Calculated properties

crystal, space group, system, functional, remark, result
In3AlP4, I-42m, -, HSE06, without LO-TO splitting, top zone-centre optical mode 419 cm⁻¹
MgYZn2Hg, #119, -, HSEsol, doubtful: the cell is unstable against strain in DFT, elastic stiffness coefficient c11 61.21 GPa; elastic stiffness coefficient c12 91.56 GPa; elastic stiffness coefficient c13 56.11 GPa; elastic stiffness coefficient c33 111.8 GPa; elastic stiffness coefficient c44 42.60 GPa
NiSi2, Fm-3m, +1.5% biaxial strain in the (110) plane, optPBE-vdW, without LO-TO splitting, top zone-centre optical mode 305 cm⁻¹
LaCoGa3, #107, -, PBEsol, -, cell volume per atom 18.3 A^3/atom
ZrTiW2Si2, #99, -, WC, doubtful: it includes the strain energy of another functional's geometry, enthalpy of formation -0.50 eV per atom
Rb2Pb2S3, #12, -, PET-MAD-S 1.6+D3(BJ) (machine-learned potential), -, enthalpy of formation -0.99 eV per atom
HfAg, #11, -, WC, doubtful: it includes the strain energy of another functional's geometry, enthalpy of formation 0.05 eV per atom
Fe2CuPt, P4/mmm, -, BEEF-vdW, doubtful: the cell and its end members may not have kept one structure, energy relative to the composition-weighted average of Fe3Pt and Cu3Pt in their Pm-3m forms 12.02 meV/atom
HgZnSSe, #160, ε_biax = -0.5% in the (0001) plane, LDA, -, strain energy Es 0.380 meV/atom; ⟨σ∥⟩ (tension positive) -0.524 GPa
Ba3Ti2Te6, #139, -, MS-B86bl, -, net spin moment 0.17 μB per atom
MgGaAlO4, #160, -, DD-PBE0, -, calculated VBM–CBM gap 5.87 eV
CaPdPtGa2, I-4m2, on the lattice of CaPdCuGa2, HSE06, -, calculated VBM–CBM gap 0.00 eV
Cs2AuBr, #160, -, rSCAN, doubtful: it includes the strain energy of another functional's geometry, enthalpy of formation -1.15 eV per atom
ScCo2Ag, P4/mmm, -, HSE06, doubtful: it relaxed to a cell whose proportions differ from the given one's by over 8%, net spin moment 0.70 μB per atom
YbPd2Si2, #139, -, MACE-MPA-0 (machine-learned potential), -, min. optical phonon freq. at Γ (imag. as negative) 88.89 cm⁻¹
SrAuO2, #12, -, r2SCAN, -, unit-cell edge length a 7.103 Å; unit-cell parameter b 9.863 Å; c lattice constant 3.628 Å; crystallographic density Dx 8.273 g cm⁻³; average nearest-neighbor distance 2.166 Å; cell angle beta (conventional cell) 90.06 degrees
Cd2SiTe4, I-42m, -, r2SCAN, -, cell volume per atom 34.9 A^3/atom
K2VMnF6, Fm-3m, -, LDA, -, electron effective mass 0.52 m_e
MgScCuZn, #216, -, HISS, -, average DOS within approximately ±0.2 eV of the Fermi level 0.431 states/eV per atom; Fermi velocity averaged over the Fermi surface 6.867 10⁵ m/s; GH 46.68 GPa; Young's modulus (Voigt–Reuss–Hill average) 115.9 GPa; elastic stiffness coefficient c11 110.4 GPa; elastic stiffness coefficient c12 56.86 GPa
RbK2NbO4, #121, -, DD-r2SCANH, -, calculated minimum direct energy gap 7.367 eV
CaSn2Te3, #71, -, HSE06, -, cell volume per atom 32.5 A^3/atom
Lu10CuAu, #139, -, SOGGA, -, cell volume per atom 25.1 A^3/atom
Na6OTe2, #164, -, PBEsol, -, cell volume per atom 23.0 A^3/atom
SnSiS2Se2, #5, -, LDA, doubtful, electron effective mass 0.52 m_e